Computed values

r²SCAN+rVV10 run on otherwise hydrogen-terminated Si(111) surface, band of the bend of SiH bonded to two Cl and Si (2 modes per cell) at the reacting site after the step SiH2Cl2(g) → SiHCl2* + H* (at two neighbouring top atoms (bare Si and bare Si)), computational cell 1.2 nm² in area (remark: the product may have lower forms) finished: lowest harmonic frequency in the band = 758 1/cm, harmonic wavenumber of the highest mode in the band = 778 1/cm, harmonic infrared absorption frequency for surface-normal polarisation = 758 1/cm, harmonic vibrational wavenumber for polarisation in the surface plane = 776 1/cm
r²SCAN+rVV10 run on α-cristobalite SiO2(101) with a single-silanol density of 4.9 nm⁻², band of the bend of OH bonded to Si (mixed with the motion of the slab's own bonds; the higher in wavenumber of 2 such; 3 modes per cell) at the reacting site before the step Mo(CO)6 → Mo(CO)5* + CO, computational cell 1.6 nm² in area (remark: such values missed their lab check in r2SCAN+rVV10) finished: lowest harmonic frequency in the band = 946 1/cm, harmonic wavenumber of the highest mode in the band = 981 1/cm, harmonic infrared absorption frequency for surface-normal polarisation = 951 1/cm, harmonic vibrational wavenumber for polarisation in the surface plane = 970 1/cm
r²SCAN+rVV10 run on β-Si3N4(0001) covered with NH2 (6.0 nm⁻²) and NH (6.0 nm⁻²), band of the rock of NH2 bonded to Si (7 modes per cell) at the reacting site before the step N-H* + MoCl5 → N-MoCl4* + HCl, computational cell 1.5 nm² in area (remark: such values missed their lab check in r2SCAN+rVV10) finished: lowest harmonic frequency in the band = 848 1/cm, harmonic wavenumber of the highest mode in the band = 910 1/cm, harmonic infrared absorption frequency for surface-normal polarisation = 878 1/cm, harmonic vibrational wavenumber for polarisation in the surface plane = 865 1/cm
r²SCAN+rVV10 run on hydroxylated alpha-Al2O3 (0001) carrying 15.3 × 10¹⁴ bridging OH/cm², band of the bend of OH bonded to two Al (the highest in wavenumber of 3 such; 8 modes per cell) at the reacting site before the step O-H* + MoOCl4 → O-MoOCl3* + HCl, computational cell 1.4 nm² in area (remark: such values missed their lab check in r2SCAN+rVV10; less sure, as it couples to atoms that were held) finished: lowest harmonic frequency in the band = 880 1/cm, harmonic wavenumber of the highest mode in the band = 971 1/cm, harmonic infrared absorption frequency for surface-normal polarisation = 934 1/cm, harmonic vibrational wavenumber for polarisation in the surface plane = 917 1/cm
r²SCAN+rVV10 run on Ge(100)-(2×1) with 0.5 ML OH and 0.5 ML H (one of each on every dimer, OH all on one side of the row), band of the scissor of CH2 bonded to C and N (mixed with the antisymmetric deformation of CH3 bonded to C; antisymmetric deformation of CH3 bonded to N; 3 modes per cell) at the reacting site after the step O-H* + Hf(NEtMe)4 → O-Hf(NEtMe)3* + HNEtMe, computational cell 1.3 nm² in area (remark: the product may have lower forms) finished: lowest harmonic frequency in the band = 1487 1/cm, harmonic wavenumber of the highest mode in the band = 1504 1/cm